compound; case; functional; remark; isotropic part of the ¹¹⁵In hyperfine tensor [MHz]; ¹¹⁵In hyperfine interaction along the principal axis of weakest coupling [MHz]; intermediate-magnitude principal value of the ¹¹⁵In hyperfine tensor [MHz]; principal ¹¹⁵In hyperfine coupling constant of greatest magnitude [MHz]
melt-quenched amorphous InGaZnO4 (quench rate 3 K/ps); "In atom (neighbours O at 2.06, 2.15, 2.17, 2.18, 2.42 and 2.50 Å; nearest metal In at 3.11 Å; 3.95 Å from the defect) at an O vacancy (charge +1; the missing O was bonded to 2 In, 1 Ga and 1 Zn; nearest metals Ga at 1.5 Å, Zn at 2.0 Å, In at 2.1 Å, In at 2.6 Å and Zn at 3.3 Å)"; DFT (r2SCAN); "not checked against measurements; a learned potential made the glass; this method's Ga and In couplings were 30 to 70% too small in two measured radicals; the isotropic part lacks core polarization; this form is never the stable one in HSE06"; 104; 100; 101; 111